Calculated properties

Calculations on ordered Zn$_{0.25}$Cd$_{0.75}$S$_{0.25}$Se$_{0.25}$Te$_{0.5}$ (Pmm2) with r2SCAN+rVV10 (remark: doubtful: it includes the strain energy of another functional's geometry) yield an excess enthalpy over a mechanical mixture of Pmm2 Cd$_{4}$SSeTe$_{2}$ and Pmm2 Zn$_{4}$SSeTe$_{2}$ of 7.494 meV per atom.